Calculated properties

At the PBEsol ΔSCF on r²SCAN geometries level, a defect pair of a silicon-for-arsenic substitution and a copper-for-gallium substitution (Si(As)–Cu(Ga)) in gallium monoarsenide (GaAs) (charge -1, atom: As with 1 Cu at 2.35 Å and 3 Ga at 2.43 to 2.46 Å, 2.4 Å from the defect) (remark: such values missed their lab check; one k-point can split like atoms by about 0.3 eV) shows a core-level As 3d binding-energy shift (relative to the perfect crystal) of -0.57 eV.
According to r²SCAN ΔSCF, a defect pair of a boron vacancy defect and an arsenic antisite on the boron site (Vac(B)–As(B)) in cubic boron monoarsenide (charge -1, atom: As with 3 B at 2.07 Å, 2.0 Å from the defect) (remark: such values missed their lab check; one k-point can split like atoms by about 0.3 eV) has a core-level As 3d binding-energy shift (relative to the perfect crystal) of -1.77 eV, an initial-state part of the As 3d shift (relative to the perfect crystal) of -1.73 eV and a final-state (screening) part of the As 3d shift (relative to the perfect crystal) of -0.04 eV.